First-principles data

LAK + Boltzmann transport with a constant relaxation time run on SrGaGe (space group P63/mmc), DFT-r2SCAN optimised crystal structure (remark: the same calculation in r2SCAN missed its lab check on Hall coefficients for a constant mean free path; the mean Hall coefficient's sign depends on the scattering that is assumed) finished: 295 K ordinary Hall coeff. (low field, B along a, − for electrons, + for holes) = -4.27 ×10⁻¹⁰ m³/C, low-field ordinary R_H (295 K, H ∥ c) = -2.60 ×10⁻¹⁰ m³/C, orientation-averaged normal Hall coefficient at 295 K (low field, negative for n-type conduction) = -3.71 ×10⁻¹⁰ m³/C
r²SCAN+rVV10 run on Si-doped polar orthorhombic HfO2 (Pca2₁) with Si on 6.25% of cation sites, (001) epitaxial film, biaxial strain of -1%, alloy modelled by one Hf30Si2O64 SQS, spatially uniform switching by oxygen transit through the metal planes, via Pbcm (remark: this method missed its lab check; real films switch at far lower fields) finished: intrinsic coercive field from the maximum slope of the switching path, forward = 25.6 MV/cm, intrinsic coercive field from the maximum slope of the switching path, backward = 22.2 MV/cm
LAK on r²SCAN geometries run on amorphous In-Zn oxide (In:Zn = 2:1), In atom (bonded to 4 O and 1 H; to 5 O without the defect; 1.87 Å from the defect) at an O vacancy holding two H (charge 0; as two H on metals; the missing O was bonded to 2 In and 2 Zn; nearest metals In at 2.1 Å, Zn at 2.2 Å, Zn at 2.3 Å, In at 2.3 Å and Zn at 3.3 Å) (remark: such values missed their lab check, which had only other elements; a learned potential made the glass) finished: ¹¹⁵In quadrupolar coupling constant C_Q = 293 MHz
HSE run on interstitial O near the interface of amorphous Al2O3 on amorphous InGa3Zn2O8, 1.6 Å into the amorphous InGa3Zn2O8 from interface 2, bonded to 1 O at charge +2, bonded to 2 Ga + 1 Zn at charge -2 (remark: one site in one model) finished: net spin magnetic moment in charge state +2 = 2 Bohr magnetons, d(O–O), shortest bond of the O atom, q = +2 = 1.193 Å, intrinsic atomic orbital charge, O atom, q = +2 = 0.06 e, Hirshfeld spin moment of the O atom carrying the most spin, charge state +2 = 0.93 Bohr magnetons